Within HISS, Ga5P3Sb2 (space group R3m) (+3% biaxial strain in the (11-20) plane) is found to have a calculated smallest direct gap of 0.264 eV, an energy relative to the unstrained cell of 22.72 meV/atom and a mean in-plane stress, positive in tension of 5.016 GPa. Ruddlesden-Popper SnBa₂O₄ (space group I4/mmm) was studied in evGW0@r²SCAN, where its calculated smallest direct gap equals 5.263 eV.